Q: What does DFT (r2SCAN) give for an atomically thin sheet of W2S3Se (+1% uniaxial strain along a shortest lattice vector) (remark: doubtful)?
A: The electron affinity χ is 3.59 eV.

Q: What does HSE06@PBE give for an atomically thin sheet of ZrPtS2Se2 (+1.5% uniaxial strain along a shortest lattice vector) (remark: doubtful)?
A: The electron affinity χ is 5.04 eV.